DFT results

According to DFT (r2SCAN), Sc$_4$SbSe$_2$S (P2/m, monoclinic) has a mean Bader charge (Sc) of 1.59 e, a mean Bader charge (Sb) of -1.65 e, a mean Bader charge (Se) of -1.51 e and a mean Bader charge (S) of -1.69 e.

At the r2SCAN+rVV10 level, cubic inverse perovskite Ba$_3$SnN shows a sizes of spin moments (with spin-orbit coupling, Sn) of 0.20 μB, a sizes of spin moments (with spin-orbit coupling, N) of 0.31 μB and a net spin moment (with spin-orbit coupling) of 0.68 μB per formula unit.

According to DFT (r2SCAN), Ni3InGe2 (P6/mmm) has an electrons per atom (filled shells, Ge 4s) of 1.5, a band centre from the Fermi level (filled shells, Ge 4s) of -9.39 eV, an electrons per atom (filled shells, Ge 4p) of 2.9 and a band centre from the Fermi level (filled shells, Ge 4p) of -4.27 eV.

According to DFT (r2SCAN), ScTi2Cu4 (I4/mmm) has a permittivity at 633 nm (ε1) of -0.73 and a permittivity at 633 nm (ε2) of 24.

According to DFT (r2SCAN), intermetallic Ba$_5$La (Cm, monoclinic) has a volume of 60.2 Å³/atom.

According to DFT (r2SCAN), Ca2N2At (C2/c) has a mean Bader basin volume (Ca) of 13.8 Å³, a mean Bader basin volume (N) of 15.9 Å³ and a mean Bader basin volume (At) of 46.7 Å³.

At the r2SCAN+U level, rubidium zinc manganese fluoride (Rb$_2$ZnMnF$_6$) (Fm$\bar{3}$m, cubic) shows a largest spin moment within a sphere of 4.27 μB.

At the r2SCAN+U+rVV10 level, MoBr2Cl3 (P-1) shows an effective density of valence states at 300 K of 1.4e+20 per cm³, a distance to the next valence band of its spin of 0.10 eV and a distance to the valence top of the other spin of 0.46 eV.

According to r2SCAN+rVV10, thallium actinium manganese selenide (TlAcMnSe$_3$) (P2$_1$/m, monoclinic) has a field gradient Vzz (Tl) of 4.82 ×10²¹ V/m², a field gradient's asymmetry (Tl) of 0.60, a field gradient Vzz (Mn) of 2.64 ×10²¹ V/m², a field gradient's asymmetry (Mn) of 0.91, a quadrupole coupling size (Mn) of 21.0 MHz and a highest NQR line (Mn) of 5.64 MHz.

At the DFT (r2SCAN) level, zirconium titanium tin oxide (Zr$_2$TiSnO$_8$) (P2, monoclinic) shows a bulk modulus of 188 GPa.

According to r2SCAN+rVV10, C$_{22}$H$_{30}$N$_{12}$O$_8$Zn (P$\bar{1}$, triclinic) has a mean electron mass of 11.00 m_e.

At the DFT (r2SCAN) level, intermetallic BaCaAu$_2$Sn$_2$ (P$\bar{3}$m1, trigonal) shows an elastic constant (C11) of 128 GPa, an elastic constant (C12) of 44.7 GPa, an elastic constant (C13) of 25.4 GPa, an elastic constant (C33) of 74.8 GPa, an elastic constant (C44) of 25.7 GPa and an elastic constant (C14) of 4.9 GPa.